amorphous InGaZnO4 cooled from the melt at 270 K/ps, In atom (bonded to 6 O; 3.76 Å from the defect) at interstitial H (charge -1; as H on metal; nearest metals Zn at 1.7 Å, In at 1.8 Å, Ga at 3.0 Å, Zn at 3.0 Å and Ga at 3.5 Å) by r2SCAN meta-GGA (remark: not checked against measurements; a learned potential made the glass; usually not the lowest form at this charge; without the cell's charged background, about 0.2 eV higher per unit of positive charge; with the core hole its sign may differ) => initial-state In 1s binding-energy shift (relative to its element's mean in the defect-free film) -0.33 eV, initial-state In 1s binding-energy shift (relative to the same atom without the defect) -0.07 eV